DFT results

DFT-PBEsol run on rutile VO2 in P42/mnm, (101) surface, 4.8 Å film finished: net magnetic moment = 0.33 μB/atom
HISS run on BaYNO in Pca21, (100) surface, 10.7 Å film finished: ionization energy = 3.34 eV
DFT-PBEsol run on Ta2Ru3Co3 in No. 99, substitutional platinum impurity at the cobalt site (next to 4 Co, 4 Ru and 4 Ta), sublattice concentration 1/12 finished: density of states within about 0.4 eV of the Fermi level = 1.059 states/eV per atom
HSE06+D3 run on GeRhTe3 in No. 148 finished: computed smallest direct gap = 1.394 eV
DFT-r2SCAN run on In2GaAlTe4 in No. 5 finished: shortest distance between two atoms = 2.641 Å
DFT-HSE06 run on ordered InAs0.5Sb0.5 in No. 6, neutral vacancy on the indium sublattice (site 3 of 6), calculated in a cell of 24 atoms finished: computed gap between filled and empty levels = 0.000 eV
PBEsol+DMFT run on CoPt4Ni4 in No. 139, (100)-oriented surface, 7.9 Å thick film finished: largest lasting moment of a d shell in the paramagnet = 1.692 μB, largest instantaneous moment of a d shell = 1.956 μB
DFT-PBEsol run on TaAu2Cu in No. 99, (110)-oriented surface, 4.1 Å thick film finished: surface energy = 1.76 J/m2
DFT-r2SCAN run on Sc4AuZnGa2 in R-3m, Cd substituting for Zn, 1 in 4 finished: density of states within about 0.4 eV of the Fermi level = 0.633 states/eV per atom
HISS run on ordered Cd0.5Zn0.5S in No. 33, (010)-oriented surface, 11.9 Å thick film (remark: doubtful: it includes the strain energy of another functional's geometry) finished: surface energy = 0.44 J/m2
optB88-vdW run on TlCuHfSe3 in No. 63, neutral vacancy on the thallium sublattice, calculated in a cell of 36 atoms finished: computed widest gap near the Fermi level = 0.637 eV, computed gap between filled and empty levels = 0.000 eV
PET-MAD-S 1.6 (machine-learned potential) run on HfTaS2Te2 in No. 156, neutral hafnium-on-tantalum antisite, vs. pure elements, 24 atoms/cell (remark: doubtful: it includes the strain energy of another functional's geometry) finished: formation energy = -1.76 eV
SevenNet-0 (machine-learned potential) run on CuGaBr4 in No. 82 finished: formation energy = -0.80 eV/atom
DFT-PBEsol run on ScPt2In in P4/mmm, (110) surface, 21.9 Å film finished: surface energy = 0.98 J/m2
OFR2 run on CaAgF4 in No. 88, (001)-oriented surface, 10.1 Å thick film finished: work function = 6.04 eV
DFT-HSE06 run on ScTe in No. 194, substitutional tantalum impurity at the scandium site, sublattice concentration 1/16 finished: substitution energy = 3.00 eV
MACE-MPA-0+D3(BJ) (machine-learned potential) run on Ca3ZnTa4N4O8 in No. 111 (remark: doubtful: the cell and its end members may not have kept one structure) finished: energy of mixing from CaTaNO2 and ZnTaNO2 in the I4/mcm structure = 8.184 meV/atom
DFT-PBEsol run on Rb4PtAs2 in R-3m, Te substituting for As, 1 in 8 finished: substitution energy = -1.29 eV
SevenNet-l3i5 (machine-learned potential) run on Zr2TaTiO8 in No. 21 finished: elastic Debye temperature = 362.0 K
DFT-HSE06 run on HfTi3C2Se2 in No. 156, substitutional nitrogen impurity at the carbon site (next to 3 Hf and 3 Ti), sublattice concentration 1/8 (remark: doubtful: it includes the strain energy of another functional's geometry) finished: substitution energy = -1.11 eV
DFT-r2SCAN run on epsilon-TiO, substitutional iron impurity at the titanium site (6-fold site), sublattice concentration 1/18 (remark: doubtful: the average over energy may be far from the value at the Fermi level itself, and can even change the other way) finished: density of states within about 0.4 eV of the Fermi level = 0.166 states/eV per atom
DFT-HSE06 run on Ni7Zn3 in No. 12, (010)-oriented surface, 5.4 Å thick film (remark: doubtful: the cells may be in different spin or electronic states, so their differences needn't come from the stated change) finished: density of states within about 0.2 eV of the Fermi level = 0.202 states/eV per atom, spin polarisation near the Fermi level = 16.05 %, largest spin moment on one atom = 1.012 μB
DFT-PBEsol run on Li3TaSSe3 in No. 160, substitutional arsenic impurity at the selenium site, sublattice concentration 1/12 finished: substitution energy = 2.75 eV
DD-RSH-CAM run on Ba2In2O5 in No. 25, neutral vacancy on the oxygen sublattice (site 2 of 4), calculated in a cell of 36 atoms finished: computed gap between filled and empty levels = 1.378 eV